First-principles data

crystal	space group	system	theory	result
Bi1 Sb1 Te4 Tl2	C2/m, monoclinic	+1.5% strain along [100], no Poisson relaxation	PBE	mean distance to the nearest neighbour 3.208 Å; shortest distance from Sb to its first shell of neighbours 3.115 Å; longest distance from Sb to its first shell of neighbours 3.122 Å
Ca2 Cl1 Fe1 O3	-	isolated sheet, in-plane strain: +2%, biaxial	PBE	mean distance to the nearest neighbour 2.206 Å; height between the outermost atoms 11.72 Å; shortest distance from Fe to its first shell of neighbours 1.910 Å; longest distance from Fe to its first shell of neighbours 1.965 Å
delafossite CuTaN2	R-3m	+2.4% biaxial strain in the (0001) plane, other dimensions held	r2SCAN	mean distance to the nearest neighbour 1.934 Å; shortest distance from N to its first shell of neighbours 1.869 Å; longest distance from N to its first shell of neighbours 1.869 Å
Al1 Ga1 In2 O6	P-6m2, hexagonal	shear strain of +1.5% between the [0001] and [11-20] directions	PBE	mean distance to the nearest neighbour 1.983 Å; shortest distance from Al to its first shell of neighbours 1.888 Å; longest distance from Al to its first shell of neighbours 1.922 Å
NiSi2	Fm-3m	+3% biaxial strain in the (001) plane, other dimensions held	PBE	mean distance to the nearest neighbour 2.404 Å; shortest distance from Si to its first shell of neighbours 2.404 Å; longest distance from Si to its first shell of neighbours 2.404 Å
Se1 Sn1 Te1	-	isolated sheet, in-plane strain: +3.6%, biaxial	PBEsol	mean distance to the nearest neighbour 2.832 Å; height between the outermost atoms 3.276 Å; shortest distance from Sn to its first shell of neighbours 2.786 Å; longest distance from Sn to its first shell of neighbours 2.926 Å
ordered Hf0.75Zr0.25O2	P1, triclinic	shear strain of +0.75% between the [010] and [001] directions	PBEsol	mean distance to the nearest neighbour 2.069 Å; shortest distance from Zr to its first shell of neighbours 2.050 Å; longest distance from Zr to its first shell of neighbours 2.254 Å
Ba1 O6 Pb1 Ti2	P4/mmm, tetragonal	(110) plane strained biaxially by +2%, remaining dimensions unchanged	PBE	mean distance to the nearest neighbour 2.181 Å; shortest distance from Ti to its first shell of neighbours 2.002 Å; longest distance from Ti to its first shell of neighbours 2.071 Å